Computed values

Formula	Symmetry	Case	Theory	Result
Cu₂C	No. 164	-	DFT (r2SCAN)	average volume per atom 9.5 Å³/atom
TcKAs	No. 129	(0 0 1) slab	r²SCAN+rVV10	surface formation energy 0.10 J/m2